Computed values

La3Rh4Ge4 (space group Immm, orthorhombic), r2SCAN structure, axes a < b < c by PBEsol + Boltzmann transport with a constant mean free path (remark: the same calculation in r2SCAN missed its lab check; so anisotropic that a polycrystal's value can lie far from the mean) → effective carrier density derived from the magnitude of the averaged Hall coefficient at 295 K 5.23 ×10²² cm⁻³, ratio of Hall mobility to mean free path (in nm) at 295 K 0.531 cm² V⁻¹ s⁻¹